Simulation summary

compound & case & theory & remark & energy of the most stable bound state found, relative to the separated reactants [eV] & energy of the separated products relative to the most strongly bound state found [eV] \\
\hline
α-AlF$_{3}$ (01$\bar{1}$2) surface with one additional AlF$_{3}$ unit on it & ligand transfer F* + NbCl5 → Cl* + NbFCl4, which hands Cl to the added Al atom (originally bonded to 5 F), surface unit cell of 1.92 nm² & HSE06-D3(BJ)//r²SCAN+rVV10 & not checked against measurements & -1.80 & 1.88 \\
amorphous Al2O3 with 7.2 F per nm² & ligand transfer F* + SiHCl(CH3)2 → Cl* + SiHF(CH3)2, which hands Cl to a top Al atom (originally bonded to 2 O and 2 F), 1.11 nm² cell & HSE06-D3(BJ)//r²SCAN+rVV10 & not checked against measurements; one patch of a glass that a learned potential made; the surface is metastable, as it has a lower form & -1.33 & 1.16 \\
fluorinated wurtzite ZnO(10$\bar{1}$0) with 11.9 F/nm² & ligand transfer F* + BCl3 → Cl* + BFCl2, which hands Cl to a top Zn atom (originally bonded to 4 F and 1 O; already with 1 Cl in place of as many F), surface unit cell of 1.34 nm² & ωB97M-V//r²SCAN+rVV10 & not checked against measurements; the surface is metastable, as it has a lower form & -1.97 & 0.91 \\